When fluorite-type SrCl2 [Fm-3m, no. 225] ((111) in-plane biaxial strain of -1.2%) is calculated with PET-OMat-S+D3(BJ) (machine-learned potential), the E_strain is 1.155 meV/atom and the mean in-plane stress σ∥ (positive = tensile) is -0.546 GPa. When LaYCo [Immm, no. 71] (-0.8% uniaxial deformation along [100]) is calculated with PET-OMat-S (machine-learned potential), the E_strain is 0.353 meV/atom and the uniaxial normal stress (compression negative) is -0.549 GPa. When ordered Si0.5Ge0.5 [P3m1, no. 156] ((0001) in-plane biaxial strain of +3%) is calculated with PET-MAD-S 1.6 (machine-learned potential), the E_strain is 20.55 meV/atom and the mean in-plane stress σ∥ (positive = tensile) is 4.900 GPa. We ran non-SCC DFTB (tight binding) on beta-cristobalite SiO2 [I-42d, no. 122] (+2% uniaxial deformation along [100]) and found that its E_strain is 1.065 meV/atom and its uniaxial normal stress (compression negative) is 1.221 GPa.